{"compound": "α-GeSe", "space_group": "Pnma", "system": "As on Se's site, in the growth that favours it most", "method": "r2SCAN+rVV10 with HSE06 band edges", "formation energy with Fermi level at valence band top (charge +1) [eV]": 1.37, "formation energy with Fermi level at valence band top (charge 0) [eV]": 1.24, "formation energy with Fermi level at valence band top (charge -1) [eV]": 1.29}
{"compound": "rutile O2Ti", "space_group": "P42/mnm", "system": "vacancy–magnesium defect pair (V_{O}–Mg_{Ti})", "method": "HSE06", "remark": "sensitive to the host's soft mode; the host may rearrange around Mg_Ti–v_O(+2)", "binding energy (positive if they attract) (Mg_Ti(0) + v_O(+2) → Mg_Ti–v_O(+2)) [eV]": 0.63}
{"compound": "BaF6Si", "space_group": "R-3m", "method": "r2SCAN with HSE06 band edges", "remark": "only lower bounds", "p type limit above valence band [eV]": 0.08, "n type limit below conduction band [eV]": 2.44}
{"compound": "GdMoO4Cl", "space_group": "C2/m", "system": "(100) surface, ending in O over Cl and Mo, from the bulk band edges", "method": "r²SCAN", "ionization energy [eV]": 9.0}
{"compound": "m-O2Zr", "system": "gallium–carbon defect pair (Ga_{Zr}–C_{O})", "method": "HSE06", "net spin moment (charge +3) [μB]": 0, "net spin moment (charge +2) [μB]": 1, "net spin moment (charge +1) [μB]": 0, "net spin moment (charge -3) [μB]": 0}
{"compound": "monoclinic HfO2", "space_group": "P21/c", "system": "nitrogen–fluorine defect pair (N_{O}–F_{O})", "method": "r²SCAN", "transition level above valence band (+5/+3) [eV]": 0.23, "transition level above valence band (+3/0) [eV]": 0.71}
{"compound": "melilite-type Ge2MnO7Sr2(110)", "system": "top layer a half-occupied layer of Mn, then 2 O", "method": "r2SCAN+U", "outer atoms move out from slab middle (Mn) [Å]": -0.56}
{"compound": "AgCuGa2Se4", "space_group": "I-4", "system": "self-trapped hole", "method": "r²SCAN", "remark": "no self-trapped carrier was found", "trapping energy [eV]": 0.00}
{"compound": "BaMg3N4Ti", "space_group": "Cm", "system": "carbon dopant on a nitrogen site (C_{N}), 2a site (0.62, 0, 0.37), most favorable growth conditions for the defect", "method": "r2SCAN with HSE06 band edges", "formation energy with Fermi level at valence band top (charge +1) [eV]": 1.55, "formation energy with Fermi level at valence band top (charge 0) [eV]": 2.10, "formation energy with Fermi level at valence band top (charge -1) [eV]": 3.35}
{"compound": "Mg3Se2S", "space_group": "Cc", "system": "N on Se's site, site 4a at 0.38 0.25 0.63", "method": "r2SCAN+rVV10 with HSE06 band edges", "transition level above valence band (0/-1) [eV]": 0.92, "transition level below conduction band (0/-1) [eV]": 2.93}
{"compound": "Ag2In2STe3(110)", "space_group": "C2", "system": "top layer S, then In, from the bulk band edges", "method": "r2SCAN+rVV10", "ionization energy [eV]": 5.5}
{"compound": "F14Sr4Zn3(11-20)", "space_group": "P-62m", "system": "top layer F, then F and 2 Zn, from the bulk band edges", "method": "HSE06", "electron affinity [eV]": 2.3}
{"compound": "AlN", "system": "palladium dopant on an aluminum site (Pd_{Al})", "method": "HSE06", "transition level above valence band (+2/+1) [eV]": 0.15, "transition level below conduction band (+2/+1) [eV]": 5.45, "transition level above valence band (+1/0) [eV]": 1.14, "transition level below conduction band (+1/0) [eV]": 4.46, "transition level above valence band (0/-1) [eV]": 2.51, "transition level below conduction band (0/-1) [eV]": 3.09}
{"compound": "C2TaZr2(010)", "space_group": "C2/c", "system": "top layer Zr, then ZrC2", "method": "r²SCAN", "work function [eV]": 2.6}
{"compound": "Hf2S6Ti(20-1)", "space_group": "C2/m", "system": "top layer 3 S, then Hf2Ti, from the bulk band edges", "method": "r2SCAN+rVV10", "ionization energy [eV]": 6.4}
{"compound": "rock salt PbTe(100)", "space_group": "Fm-3m", "system": "top layer PbTe, then PbTe, from the bulk band edges", "observed": "PbTe (Fm-3m): ionisation energy 5 eV (sum of gap and electron affinity)", "method": "r2SCAN+rVV10", "ionization energy [eV]": 4.8}
{"compound": "alpha-TeO2", "space_group": "P41212", "system": "Sn on Te's site", "method": "r2SCAN with HSE06 band edges", "remark": "further charges may be stable", "transition level above valence band (0/-1) [eV]": 2.31, "transition level below conduction band (0/-1) [eV]": 1.85, "transition level above valence band (-1/-2) [eV]": 2.37, "transition level below conduction band (-1/-2) [eV]": 1.78}
{"compound": "CHf6N2(0001)", "space_group": "P-31m", "system": "top layer 3 Hf, then CN2", "method": "r²SCAN", "outer atoms move out from slab middle (Hf) [Å]": -0.04}
{"compound": "SbOF3", "space_group": "P-1", "system": "interstitial F", "method": "r2SCAN+rVV10 with HSE06 band edges", "unpaired electrons (charge +1)": 0.00, "unpaired electrons (charge 0)": 1, "unpaired electrons (charge -1)": 0.00}
{"compound": "Bi2MgO4", "space_group": "C2/m", "system": "aluminum dopant on a magnesium site (Al_{Mg}), growth conditions giving the lowest defect formation energy", "method": "r2SCAN with HSE06 band edges", "remark": "further charges may be stable", "formation energy with Fermi level at valence band top (charge +1) [eV]": -1.50, "formation energy with Fermi level at valence band top (charge -1) [eV]": 4.91}
{"compound": "tetragonal DyNbO4", "system": "nitrogen dopant on an oxygen site (N_{O})", "method": "HSE06", "remark": "further charges may be stable; 4f levels left out", "transition level above valence band (+3/+2) [eV]": 1.83, "transition level below conduction band (+3/+2) [eV]": 3.62, "transition level above valence band (+2/+1) [eV]": 1.86, "transition level below conduction band (+2/+1) [eV]": 3.59, "transition level above valence band (+1/-1) [eV]": 1.99, "transition level below conduction band (+1/-1) [eV]": 3.47}
{"compound": "N2OSi2", "space_group": "Cmc21", "system": "vacancy–vacancy defect pair (V_{O}–V_{O})", "method": "PBE0", "transition level above valence band (+2/0) [eV]": 1.68, "transition level above valence band (0/-1) [eV]": 5.62, "transition level above valence band (-1/-2) [eV]": 6.32}
{"compound": "2H-MoS2", "space_group": "P63/mmc", "system": "niobium–chlorine defect pair (Nb_{Mo}–Cl_{S})", "method": "HSE06", "net spin moment (charge 0) [μB]": 0, "net spin moment (charge -1) [μB]": 1}
{"compound": "Al3GaO6", "space_group": "R-3", "system": "silicon dopant on an aluminum site (Si_{Al}), 6c site (0, 0, 0.32)", "method": "DD-RSH-CAM", "transition level above valence band (+1/-1) [eV]": 7.68, "transition level below conduction band (+1/-1) [eV]": 1.04}
{"compound": "BaIn2O4", "space_group": "P21/m", "system": "native oxygen interstitial (O_{i})", "method": "r2SCAN with HSE06 band edges", "zero phonon line (hole capture at charge -1) [eV]": 2.24, "relaxation energy (hole capture at charge -1) [eV]": 2.22}
{"compound": "NaBr·2H2O(100)", "space_group": "P21/c", "system": "top layer 2 H, then Br, from the bulk band edges", "method": "HSE06", "ionization energy [eV]": 7.1}
{"compound": "LiO2Ta", "space_group": "P63/mmc", "system": "vacancy on the lithium sublattice (V_{Li}), growth conditions giving the lowest defect formation energy", "method": "r2SCAN with HSE06 band edges", "formation energy with Fermi level at valence band top (charge 0) [eV]": 0.80, "formation energy with Fermi level at valence band top (charge -1) [eV]": 0.85}
{"compound": "K2MnNaO4(111)", "space_group": "Fddd", "system": "top layer O, then K and MnO", "method": "r2SCAN+U", "moment within spheres of topmost atoms (Mn) [μB]": 1.54}
{"compound": "Mg4N4Zr", "space_group": "P-1", "system": "carbon dopant on a nitrogen site (C_{N}), Wyckoff 2i, x = 0.5, y = 0.8, z = 0.9, growth conditions giving the defect its lowest formation energy", "method": "r2SCAN with HSE06 band edges", "formation energy with Fermi level in mid gap [eV]": 1.93}
{"compound": "Sc3IrGa3Si2", "space_group": "P-62m", "system": "(0001) surface, ending in Sc3Ir over Ga3Si2 and, on the other side, ending in Ga3Si2 over Sc3Ir", "method": "r²SCAN", "mean surface energy [J/m²]": 2.08, "mean tensile surface stress averaged over directions [N/m]": 1.8}
{"compound": "SrGaAlTe4", "space_group": "P4/nbm", "system": "(110) surface, ending in half a plane of Sr over Te, from the bulk band edges", "method": "HSE06", "electron affinity [eV]": 2.8}
{"compound": "S3Sc2(131)", "space_group": "C2/m", "system": "top layer S3Sc2, then S3Sc2, from the bulk band edges", "method": "r²SCAN", "electron affinity [eV]": 4.4}